Computed values

At the TASK level, C$_6$Ca$_2$MgN$_6$O$_6$ (R$\bar{3}$, no. 148) shows a calculated lowest direct bandgap of 5.520 eV.
According to WC, InLiMoOs (F$\bar{4}$3m, no. 216) (remark: without LO-TO splitting) has a highest optical phonon frequency at Γ of 441 cm⁻¹.